Boltzmann transport at a constant relaxation time (r2SCAN's bands fitted to HSE06's, with spin-orbit coupling) gives AlCdSbTe in R3m, No. 160 (temperature: 900, bands: hse06, doping: 20) a thermopower at 900 K for hole doping of 10²⁰ cm⁻³ within the constant scattering time approximation of 217 uV/K, a p-type conductivity mass at 900 K and a doping level of 10²⁰ cm⁻³ of 0.57 m₀, a Nv*K* for holes (p = 10²⁰ cm⁻³, T = 900 K) of 1.6, a p-type PF_max (900 K, τ = 10 fs) of 29.3 μW/(cm K²), a p-type PF_max (best axis, 900 K, τ = 10 fs) of 31.3 μW/(cm K²) and a p-type PF_best/PF_worst at 900 K and the optimal doping for the best axis of 1.2.